According to PBEsol, CrMoNi8 [P4/m] has a formation energy of -0.06 eV atom⁻¹.
According to r²SCAN+D3(BJ), HRhO2 [Pmn21] has a formation energy of -0.92 eV atom⁻¹.
At the HSE06 level, LaHS2 [P2_1/m] shows a formation energy of -1.60 eV atom⁻¹.
At the HSE06 level, Zr3ON [R-3] shows a formation energy of -1.87 eV atom⁻¹.
At the MS-PBEl level, InGa5B2P8 [R3m] (remark: doubtful: it includes the strain energy of another functional's geometry) shows a formation energy of -0.18 eV atom⁻¹.
According to vdW-DF3-opt1, CuAgWS4 [I222] has a formation energy of -0.46 eV atom⁻¹.
According to SevenNet-0 (machine-learned potential), CeAg2In [Fm-3m] has a formation energy of -0.29 eV atom⁻¹.
According to PBEsol, WNi2Ag [P4/mmm] has a formation energy of 0.08 eV atom⁻¹.